According to DFT-r2SCAN, Hf2Fe2Ir2ZnAl [P-4m2] has a V$_{zz}$(Ir) of 3.25 ×10²¹ V/m², an electric field gradient asymmetry η at the iridium nucleus of 0.38, a magnitude of the Ir quadrupole coupling constant of 64.1 MHz and a max. NQR freq. (Ir) of 32.8 MHz.
At the DFT-r2SCAN level, Ca$_{3}$Pt$_{2}$Sn$_{7}$ intermetallic [Cmmm] shows a V$_{zz}$(Pt) of -4.22 ×10²¹ V/m² and an electric field gradient asymmetry η at the platinum nucleus of 0.10.
At the DFT-r2SCAN level, the amorphous Al$_{2}$O$_{3}$/InGaSb$_{2}$ insulator-semiconductor interface (remark: a learned potential made the glass; this method failed its lab check) shows a density of the dielectric of 3.015 g/cc and a gate dielectric optical permittivity ε$_{opt}$ of 2.713.
At the r²SCAN+rVV10 level, MnSeS [R3m] shows an rms vibrational amplitude of manganese along a single axis at T = 0 K of 0.043 angstrom, an rms vibrational amplitude of selenium along a single axis at T = 0 K of 0.042 angstrom and an rms vibrational amplitude of sulfur along a single axis at T = 0 K of 0.050 angstrom.
At the r²SCAN+rVV10 level, Pm-3m YMg(110) on Fm-3m HgPo(110) (remark: the work of separation and contact potential missed their lab checks) shows a work function difference (YMg minus HgPo) of -0.66 eV.
At the r²SCAN shifted to the HSE06 gap level, K$_{4}$Ru$_{2}$OF$_{10}$ [I4/mmm] shows a theoretical maximum power conversion efficiency of a 0.5 μm thick solar cell from direct absorption of 6.1 %.
According to DFT-r2SCAN, barium indium phosphide (Ba$_{4}$In$_{2}$P) [I4/mmm] has a V$_{zz}$(Ba) of 8.77 ×10²¹ V/m², an electric field gradient asymmetry η at the barium nucleus of 0.01, a magnitude of the Ba quadrupole coupling constant of 50.0 MHz, a max. NQR freq. (Ba) of 25.0 MHz, a V$_{zz}$(In) of -14.8 ×10²¹ V/m² and an electric field gradient asymmetry η at the indium nucleus of 0.00.
According to DFT-r2SCAN, Ta6NbRu [I4/mmm] has a lowest plasmon excitation energy of 14.61 eV.
At the DFT-r2SCAN level, SnSbO$_{4}$ [Cmmm] (evaluated at temperature T = 600 K) shows an a-axis lattice thermal conductivity of a single 100 nm grain of 2.8 W/(m K), an intragrain lattice thermal conductivity along b for a grain size of 100 nm of 3.0 W/(m K) and a single-grain lattice thermal conductivity κ$_{l}$ (c axis, 100 nm grain) of 4.1 W/(m K).
According to DFT-r2SCAN, the 193Ir Mössbauer spectrum of Sc$_{3}$Ir$_{2}$Pt intermetallic [P4/mmm] has a quadrupole splitting (QS) at the Ir site of 1.40 mm/s, a V$_{zz}$(Ir) of 9.09 ×10²¹ V/m² and an electric field gradient asymmetry η at the iridium nucleus of 0.00.
At the r²SCAN+rVV10 level, SiC$_{2}$N$_{4}$(110) with a RbYS$_{2}$(10-11) overlayer shows a work of separation W$_{sep}$ of 0.17 J/m2 and a shortest interatomic distance across the interface of 3.07 angstrom.
At the r²SCAN+SOC level, Ga5Mn2Y [I4/mmm] shows an orbital moment of Mn for c-axis magnetisation of 0.013 Bohr magnetons and a Mn orbital moment for magnetization along the a axis of 0.011 Bohr magnetons.
According to DFT-r2SCAN, the amorphous Ca$_{0.7}$Y$_{0.3}$O$_{1.15}$/4H-SiC insulator-semiconductor interface (remark: a learned potential made the glass) has a density of the dielectric of 3.580 g/cc and a gate dielectric optical permittivity ε$_{opt}$ of 3.454.
According to DFT-r2SCAN, Pd$_{5}$AuIn$_{3}$ intermetallic [P6$_{3}$/mcm] has a V$_{zz}$(Au) of -14.1 ×10²¹ V/m², an electric field gradient asymmetry η at the gold nucleus of 0.00, a magnitude of the Au quadrupole coupling constant of 187 MHz and a max. NQR freq. (Au) of 93.5 MHz.
At the DFT-r2SCAN level, LaIrCuIn5 [Imm2] shows a magnitude of the Ir quadrupole coupling constant of 30.8 MHz and a max. NQR freq. (Ir) of 16.9 MHz.
At the DFT-r2SCAN level, PtSn$_{2}$/In$_{2}$AsP(001) shows an interfacial energy γ of 0.70 J/m2.